Q: What does RPBE//rev-vdW-DF2 give for ring opening of adsorbed cyclo[CCCHCHCHCH] to CCHCHCHCHC* on Ir(100)?
A: The activation barrier relative to the adsorbed reactant is 1.83 eV.

Task: estimate the rev-vdW-DF2 result for CH$_2$CC_ads → CHCC_ads + H_ads on aluminum-terminated NiAl(100) (remark: this method missed its lab check).
Answer: activation barrier relative to the adsorbed reactant 1.45 eV

Task: estimate the optB88-vdW//rev-vdW-DF2 result for the reaction Ru(chd)(CO)3* → Ru(cyclo[CH2CHCHCHCHCH])(CO)3* + H* on Ru/Si-terminated CsCl-type RuSi(110) (chd: 1,3-cyclohexadiene) (remark: the same calculation in rev-vdW-DF2 missed its lab check; the barrier may be too low, as DFT didn't follow the whole path; the barrier may be far too high, as the path may not begin at the reactant's lowest pose).
Answer: activation barrier relative to the adsorbed reactant 2.03 eV

Q: What does r²SCAN+rVV10//rev-vdW-DF2 give for the reaction Al(N(CH3)2)2(MeCp)* → Al(N(CH3)2)2* + (MeCp)* on Al-terminated D023-ZrAl3(110) (remark: the same calculation in rev-vdW-DF2 missed its lab check)?
A: The activation barrier relative to the adsorbed reactant is 0.47 eV and the TS energy vs. gas-phase reactant is -2.74 eV.

Task: estimate the rev-vdW-DF2 result for the reaction Ni(CH2CHCH2)(Cp)* → Ni(CH2CHCH2)* + (Cp)* on Si-terminated NiSi2(111) precovered with 5.2 I per nm² (slab area 1.15 × 10⁻¹⁴ cm² per cell) (remark: this method missed its lab check on clean surfaces' barriers; DFT didn't follow the whole path).
Answer: activation barrier relative to the adsorbed reactant 0.99 eV

Task: estimate the RPBE//rev-vdW-DF2 result for the reaction Rh(EtCp)(cod)* → Rh(cyclo[CH2CH2CHCHCH2CHCHCH])(EtCp)* + H* on Rh(211) precovered with 7.9 O per nm² (1.78 nm² cell, cod: 1,5-cyclooctadiene) (remark: the layer rearranges into a higher form than its reference, and a lower one may exist; the reactant is unbound in this method, so this means little).
Answer: activation barrier relative to the adsorbed reactant 2.63 eV

Q: What does rev-vdW-DF2 give for the reaction Al(Me-amd)Cl* → AlCl* + Me-amd* on Al/Cu-terminated η2-CuAl(001) (axes b < c < a) (Me-amd: N,N'-dimethylacetamidinate) (remark: this method missed its lab check; the saddle has no imaginary mode on a rigid slab)?
A: The activation barrier relative to the adsorbed reactant is 0.98 eV.

Task: estimate the RPBE//rev-vdW-DF2 result for CH$_3$CCH* dissociation to CH$_3$CC* + H* on the Ti$_5$Si$_3$(0001) surface exposing both Si and Ti (remark: the program warned about an electronic state).
Answer: activation barrier relative to the adsorbed reactant 1.11 eV and TS energy vs. gas-phase reactant -2.08 eV

Task: estimate the RPBE//rev-vdW-DF2 result for N$_2$O(ads) → N$_2$(ads) + O(ads) on Ru(0001) at a CH$_2$CHCH$_2$ precoverage of 2.9 nm⁻² (slab area 1.02 × 10⁻¹⁴ cm² per cell).
Answer: activation barrier relative to the adsorbed reactant 0.16 eV, reverse activation energy relative to the separately adsorbed products 3.07 eV and TS energy vs. gas-phase reactant -0.09 eV

Q: What does optB88-vdW//rev-vdW-DF2 give for the reaction SiH3N(CH3)2* → N(CH3)2* + SiH3* on Si-terminated MnP-type RhSi(011) (axes b < a < c) precovered with 3.8 CH2CHCH2 per nm² (slab area 1.58 × 10⁻¹⁴ cm² per cell) (remark: the same calculation in rev-vdW-DF2 missed its lab check on clean surfaces' barriers; the layer rearranges into a higher form than its reference, and a lower one may exist; an adsorbed state may be short-lived; it may split as it lands; the layer has a lower arrangement that the search missed; only an estimate, as no saddle converged)?
A: The activation barrier relative to the adsorbed reactant is 0.24 eV.

Q: What does RPBE//rev-vdW-DF2 give for the reaction CH3N(CH2)CH3* → CH3N(CH)CH3* + H* on Al/Cu-terminated θ-CuAl2(101)?
A: The activation barrier relative to the adsorbed reactant is 0.95 eV.

Task: estimate the RPBE//rev-vdW-DF2 result for COH* → OH* + C* over the Si-terminated ZrSi$_2$(021) surface, axes c < a < b.
Answer: activation barrier relative to the adsorbed reactant 0.40 eV

Q: What does optB88-vdW//rev-vdW-DF2 give for the reaction HCOOH* → CHOH* + O* on Mo(321) precovered with 6.3 Br per nm² (1.11 nm² cell) (remark: the same calculation in rev-vdW-DF2 missed its lab check on clean surfaces' barriers)?
A: The activation barrier relative to the adsorbed reactant is 0.39 eV, the reverse activation energy relative to the separately adsorbed products is 1.64 eV and the transition-state energy relative to that on the clean surface, both referenced to the gas phase is 0.89 eV.

Task: estimate the RPBE//rev-vdW-DF2 result for the reaction SiH2Cl2* → SiH2Cl* + Cl* on Si-terminated IrSi(011) (axes b < a < c) precovered with 8.9 Cl per nm² (slab area 1.57 × 10⁻¹⁴ cm² per cell) (remark: the layer rearranges into a higher form than its reference, and a lower one may exist; the reactant is unbound in this method, so this means little).
Answer: activation barrier relative to the adsorbed reactant 2.01 eV

Q: What does r²SCAN+rVV10//rev-vdW-DF2 give for the reaction Hf(CH3)2Cp2* → Hf(CH2)(CH3)Cp2* + H* on Hf/N-terminated HfN(100) (remark: the same calculation in rev-vdW-DF2 missed its lab check; an adsorbed state has a lower form, perhaps behind a barrier; the barrier may be too low, as DFT didn't follow the whole path)?
A: The activation barrier relative to the adsorbed reactant is 1.05 eV.

Q: What does r²SCAN+rVV10//rev-vdW-DF2 give for AlH$_2$F_ads → AlHF_ads + H_ads on aluminum-terminated Ni$_2$Al$_3$(10$\bar{1}$1) (remark: the same calculation in rev-vdW-DF2 missed its lab check)?
A: The activation barrier relative to the adsorbed reactant is 0.48 eV and the TS energy vs. gas-phase reactant is -2.04 eV.